DFT results

Task: estimate the LAK on r2SCAN geometries result for a Zn atom (bonded to 4 O; 3.23 Å from the defect) at interstitial H (charge +1; as a hydroxyl; nearest metals Zn at 2.5 Å, Zn at 2.5 Å, Zn at 2.6 Å, Zn at 2.8 Å and Zn at 2.9 Å) in amorphous gallium-zinc oxide (1:5 Ga:Zn) (remark: such values missed their lab check; a learned potential made the glass; includes a lasting rearrangement of the glass).
Answer: electric quadrupole interaction constant C_Q(⁶⁷Zn) -14.9 MHz

Task: estimate the LAK on r2SCAN geometries result for a Zn atom (bonded to 4 O at 1.96 to 2.05 Å) in amorphous gallium-zinc oxide (1:1 Ga:Zn) (pristine, quenched model 5) (remark: such values missed their lab check; a learned potential made the glass).
Answer: electric quadrupole interaction constant C_Q(⁶⁷Zn) -13.2 MHz

Task: estimate the r2SCAN with semicore states result for a Zn atom (bonded to 5 O at 1.94 to 2.32 Å) in amorphous indium-zinc oxide (1:2 In:Zn) (pristine, quenched model 5) (remark: such values missed their lab check; a learned potential made the glass).
Answer: electric quadrupole interaction constant C_Q(⁶⁷Zn) 27.4 MHz

Task: estimate the r2SCAN result for a Zn atom (bonded to 4 O; 3.84 Å from the defect) at an O vacancy (charge 0; the missing O was bonded to 2 In and 2 Zn; nearest metals In at 1.7 Å, Zn at 1.9 Å, Zn at 2.1 Å, In at 2.9 Å and Zn at 3.2 Å) in amorphous indium-zinc oxide (1:5 In:Zn) (remark: such values missed their lab check; a learned potential made the glass; it may ionize in a larger cell).
Answer: electric quadrupole interaction constant C_Q(⁶⁷Zn) 15.0 MHz and electric field gradient asymmetry parameter 0.68

Task: estimate the r2SCAN with semicore states result for a Zn atom (bonded to 4 O at 1.93 to 2.02 Å) in amorphous indium-zinc oxide (1:3 In:Zn) (pristine, quenched model 5) (remark: such values missed their lab check; a learned potential made the glass).
Answer: electric quadrupole interaction constant C_Q(⁶⁷Zn) 30.2 MHz